Computed values

alpha-aluminum oxide (R3̄c), Ca replacing Al complexed with a Cu interstitial defect (Ca(Al)–Cuᵢ), charge +1, spin 1/2, about C1 symmetry, nucleus: Cu with 6 O at 1.86 to 2.03 Å and 2 Al at 2.23 to 2.27 Å, part of the defect and with the most spin; DD-PBE0 on HSE06 geometries (remark: transition-metal guests' couplings missed their lab check; the orbital term is left out, and may be large); axial ⁶³Cu hyperfine coupling b (A∥ = a + 2b) 298 MHz
monoclinic HfO2 (P21/c), In on Hf's site next to interstitial Cu, charge +1, spin 1/2, about C1 symmetry, nucleus: Cu with 4 O at 1.90 to 1.93 Å, 1 In at 2.51 Å and 1 Hf at 2.58 Å, part of the defect and with the most spin; HSE06 hybrid DFT (remark: transition-metal guests' couplings missed their lab check; the orbital term is left out, and may be large); axial ⁶³Cu hyperfine coupling b (A∥ = a + 2b) -261 MHz